Computed values

[r2SCAN meta-GGA] Ti4Ta2Sn3C4 (space group P-6m2), (0001) surface, slab: large: adsorption energy of H by r2SCAN = 0.06 eV, adsorption energy of O by r2SCAN = 1.09 eV, adsorption energy of H less that of O by r2SCAN = -1.03 eV
[r2SCAN meta-GGA] (001)-oriented orthorhombic Cu₄Si surface (space group Cmcm, no. 63), slab: large: adsorption energy of H by r2SCAN = 0.21 eV
[r2SCAN meta-GGA] (3-2-12)-oriented rhombohedral Ti₇C₆N surface (space group R-3, no. 148), slab: large: adsorption energy of H by r2SCAN = -0.38 eV
[r2SCAN meta-GGA] (0001)-oriented trigonal Pd₆Pt₃AsTe₁₇ surface (space group P3m1, no. 156), slab: large: adsorption energy of H by r2SCAN = -0.13 eV, adsorption energy of S by r2SCAN = 0.11 eV, adsorption energy of H less that of S by r2SCAN = -0.24 eV
[r2SCAN meta-GGA] (110)-oriented cubic Co₈Zn₃Ge₅ surface (space group Pm-3m, no. 221), slab: large: adsorption energy of H by r2SCAN = -0.65 eV
[r2SCAN meta-GGA] (001)-oriented monoclinic KTi₂S₄ surface (space group P2₁/m, no. 11), slab: large: adsorption energy of H by r2SCAN = 0.73 eV
[r2SCAN meta-GGA] (111)-oriented cubic Fe₃Co₈Ni₁₂B₆ surface (space group Fm-3m, no. 225): adsorption energy of H by r2SCAN = -0.75 eV, adsorption energy of OH by r2SCAN = -0.91 eV, adsorption energy of H less that of OH by r2SCAN = 0.15 eV
[r2SCAN meta-GGA] (001)-oriented tetragonal Zr₆Os₄Hg₃ surface (space group I4/mmm, no. 139), slab: large: adsorption energy of H by r2SCAN = 0.49 eV
[r2SCAN meta-GGA] (010)-oriented post-perovskite NaIrO₃ surface, slab: large: adsorption energy of H by r2SCAN = -1.09 eV
[r2SCAN meta-GGA] (001)-oriented monoclinic Hf₂Zr₄C₄O₃ surface (space group P2₁/m, no. 11), slab: large: adsorption energy of H by r2SCAN = 0.42 eV
[r2SCAN meta-GGA] orthorhombic MoGaSi (space group Fdd2, no. 43), slab: large (remark: −0.30 eV and −0.29 eV on other faces): adsorption energy of H by r2SCAN = -0.58 eV
[r2SCAN meta-GGA] (011)-oriented monoclinic CoRhGe₂ surface (space group P2₁/m, no. 11), slab: large: adsorption energy of H by r2SCAN = -0.31 eV, adsorption energy of S by r2SCAN = -1.02 eV, adsorption energy of H less that of S by r2SCAN = 0.71 eV